First-principles data

We ran r²SCAN+rVV10 with HSE06 band edges on Se vacancy in rock-salt PbSe in Fm-3m (remark: further charges may be stable) and found that its zero phonon line (hole capture at charge +1) is 0.39 eV, its relaxation energy (hole capture at charge +1) is 0.27 eV, its mean phonon energy (hole capture at charge +1) is 10 meV, its lower bound on the Huang Rhys factor (hole capture at charge +1) is 28.4 and its classical barrier to nonradiative capture (hole capture at charge +1) is 0.01 eV.
When a (001)-oriented surface of CrInO4F in C2/m, #12 (O-terminated, with Cr beneath, from the bulk band edges) is calculated with r2SCAN meta-GGA, the electron affinity is 6.3 eV.
We ran r²SCAN with HSE06 band edges on carbon on the oxygen site in MgSe2O5 in Pbcn, #60 (site 4c at 0 0.43 0.25) (remark: further charges may be stable) and found that its zero phonon line (hole capture at charge 0) is 2.27 eV, its relaxation energy (hole capture at charge 0) is 2.08 eV, its mean phonon energy (hole capture at charge 0) is 21 meV and its classical barrier to nonradiative capture (hole capture at charge 0) is 0.00 eV.
When a (010)-oriented surface of CuKO2 in Cmcm, #63 (K-terminated, with 2 O beneath, from the bulk band edges) is calculated with HSE06 hybrid DFT, the electron affinity is 1.4 eV.
We ran r2SCAN meta-GGA on a (100)-oriented surface of Zr6O11 in Pmm2, #25 (terminated by Zr2O4 (out of Zr3O6), with Zr3O5 beneath and, on the other side, terminated by ZrO2 (out of Zr3O6), with Zr3O5 beneath) and found that its mean surface energy is 1.35 J/m² and its mean tensile surface stress averaged over directions is 3.2 N/m.
When lead on the bismuth site in γ-BiB3O6 is calculated with r²SCAN with HSE06 band edges, the zero phonon line (electron capture at charge 0) is 3.81 eV, the relaxation energy (electron capture at charge 0) is 0.69 eV, the mean phonon energy (electron capture at charge 0) is 81 meV, the lower bound on the Huang Rhys factor (electron capture at charge 0) is 8.6, the classical barrier to nonradiative capture (electron capture at charge 0) is 3.49 eV and the emission peak if radiative (electron capture at charge 0) is 3.11 eV.
When titanium on the tantalum site in trirutile Ta2MgO6 is calculated with HSE06 hybrid DFT (remark: further charges may be stable), the transition level above valence band (0/-1) is 0.53 eV, the transition level below conduction band (0/-1) is 3.88 eV, the transition level above valence band (-1/-2) is 3.85 eV and the transition level below conduction band (-1/-2) is 0.55 eV.
We ran r²SCAN with HSE06 band edges on O vacancy in Y4Al2O9 in P21/c (site 4e at 0.32 0.72 0.38, in the growth that favours it most) (remark: further charges may be stable) and found that its formation energy with Fermi level in mid gap is -1.05 eV.
When N on O's site in Ba2CaC6O6N6 in R-3 (in equilibrium with the phases into which the crystal would decompose) is calculated with r²SCAN with HSE06 band edges, the formation energy with Fermi level in mid gap is 1.53 eV.
When Na2PtO6H6 in P-3, #147 is calculated with r²SCAN+rVV10, the exfoliation energy is 35.1 meV/Å², the exfoliation energy is 67 meV/atom, the layer ionisation energy is 5.19 eV and the layer electron affinity is 1.58 eV.
When Bi3P in R3m, #160 is calculated with r²SCAN+rVV10, the formation energy is 0.1 eV/atom.
We ran r²SCAN with HSE06 band edges on a silicon antisite on the beryllium site in SnBe2SiAs4 in I-4, #82 (site 2a at 0 0 0, in the growth that favours it most) (remark: further charges may be stable) and found that its formation energy with Fermi level at valence band top (charge +2) is -0.11 eV, its formation energy with Fermi level at valence band top (charge +1) is 1.08 eV and its formation energy with Fermi level at valence band top (charge 0) is 2.37 eV.
We ran r2SCAN meta-GGA on a (001)-oriented surface of MgAg3F6 in P21/c, #14 (terminated by 2 F, with AgMg beneath, from the bulk band edges) and found that its ionization energy is 6.4 eV.
We ran DD-RSH-CAM on a tantalum antisite on the lithium site in M-Ta3LiO8 and found that its emission width at 300 K (hole capture at charge +3) is 0.73 eV.
When a (001)-oriented surface of InScZnS4 in Imma, #74 (terminated by a half-occupied layer of Zn, with In2S4 beneath and, on the other side, terminated by a half-occupied layer of Zn, with Sc2S4 beneath) is calculated with r2SCAN meta-GGA, the mean surface energy is 0.55 J/m², the filled surface states above valence top is 0.39 eV and the mean tensile surface stress averaged over directions is 0.2 N/m.
When a (131)-oriented surface of Mg5CuO6 in C2/m, #12 (Mg5CuO6-terminated, with Mg5CuO6 beneath) is calculated with r2SCAN meta-GGA, the surface energy is 1.0 J/m2.
When a disordered solid solution of Ti0.5Ge0.5O2 in P42/mnm, #136 is calculated with HSE06 hybrid DFT, the calculated band gap with spin-orbit coupling is 3.33 eV.
When a missing germanium atom in K2NiF4-type Ca2GeO4 is calculated with r²SCAN with HSE06 band edges, the zero phonon line (electron capture at charge -3) is 2.62 eV, the relaxation energy (electron capture at charge -3) is 1.04 eV, the mean phonon energy (electron capture at charge -3) is 45 meV, the lower bound on the Huang Rhys factor (electron capture at charge -3) is 23.0, the classical barrier to nonradiative capture (electron capture at charge -3) is 0.60 eV and the emission peak if radiative (electron capture at charge -3) is 1.58 eV.
When a self-trapped electron in Cu3PSe3S in Cm is calculated with r2SCAN meta-GGA (remark: no self-trapped carrier was found), the trapping energy is 0.00 eV.
We ran r²SCAN with HSE06 band edges on O vacancy in Sn(SeO3)2 in P21/c (site 4e at 0.28 0.16 0.2, in the growth that favours it most) and found that its formation energy with Fermi level at valence band top (charge +2) is -2.15 eV, its formation energy with Fermi level at valence band top (charge +1) is -0.40 eV, its formation energy with Fermi level at valence band top (charge 0) is 1.69 eV, its formation energy with Fermi level at valence band top (charge -1) is 5.52 eV and its formation energy with Fermi level at valence band top (charge -2) is 9.49 eV.
We ran r2SCAN meta-GGA on a (001)-oriented surface of Ca4PNSe in Cmcm, #63 (terminated by a half-occupied layer of Ca, with Ca2PNSe beneath) and found that its empty surface states below conduction bottom is 0.15 eV and its tensile surface stress averaged over directions is 0.6 N/m.
We ran r²SCAN with HSE06 band edges on bromine on the sulfur site in Ir2S3 in Pbcn, #60 (site 8d at 0.15 0.11 0.39) (remark: further charges may be stable) and found that its unpaired electrons (charge +1) is 0.00 and its unpaired electrons (charge 0) is 1.
We ran r²SCAN+rVV10 on ZnCs2At4 in P21/m, #11 and found that its nearest neighbours (Zn–At) is 2.69 Å and its nearest neighbours (Cs–At) is 3.83 Å.
We ran r2SCAN meta-GGA on a (10-2)-oriented surface of TiHf3O8 in P-1, #2 (terminated by 5 O, with Hf2O beneath, from the bulk band edges) and found that its electron affinity is 3.2 eV.